| Formula | Symmetry | Method | Bulk modulus K [GPa] |
|---|---|---|---|
| monoclinic AgZnAl4 | C2/m, monoclinic | r2SCAN meta-GGA | 95 |